Within r2SCAN, tetragonal ZnSrAs2 (space group I4/mmm, no. 139) is found to have a states at the Fermi level per eV per atom of its element (Sr 4d) of 0.22, a states at the Fermi level per eV per atom of its element (Zn 3d) of 0.001, a states at the Fermi level per eV per atom of its element (As 4s) of 0.009 and a states at the Fermi level per eV per atom of its element (As 4p) of 0.23. Within r2SCAN+rVV10, triclinic C12H12FNO3 (space group P-1, no. 2) is found to have a nearest neighbours (H–N) of 1.03 Å, a nearest neighbours (C–H) of 1.08 Å, a nearest neighbours (C–O) of 1.22 Å, a nearest neighbours (C–N) of 1.33 Å, a nearest neighbours (C–F) of 1.35 Å and a nearest neighbours (C–C) of 1.38 Å. Within r2SCAN+U, Sr3YFeO6 (space group R-3c) is found to have an electron density of states mass of 20 m_e, an effective density of conduction states at 300 K of 2.2e+21 per cm³, a distance to the next conduction band of its spin of 0.22 eV, a hole mass of 25 m_e, a hole density of states mass of 17 m_e and an effective density of valence states at 300 K of 1.7e+21 per cm³. Y2Ni3 (space group Cmce) was studied in r2SCAN, where its volume equals 17.3 Å³/atom. Within r2SCAN, orthorhombic AgLi2SiF8 (space group Cmmm, no. 65) is found to have an electrons per atom (filled shells, Ag 4d) of 9.3, a band centre from the valence band top (filled shells, Ag 4d) of -2.19 eV, an electrons per atom (filled shells, Si 3p) of 0.6, a band centre from the valence band top (filled shells, Si 3p) of -5.93 eV, an electrons per atom (filled shells, F 2p) of 5.7 and a band centre from the valence band top (filled shells, F 2p) of -3.44 eV. HfTi2 (space group P6/mmm) was studied in r2SCAN, where its bulk modulus equals 105 GPa. orthorhombic Sn3Pt2PdLaCa2 (space group Amm2, no. 38) was studied in r2SCAN, where its elastic constant (C44) equals 43.8 GPa, its elastic constant (C55) equals 50.2 GPa and its elastic constant (C66) equals 34.8 GPa. Within r2SCAN, tetragonal Fe2ThGe2 (space group I4/mmm, no. 139) is found to have a volume of 17.6 Å³/atom.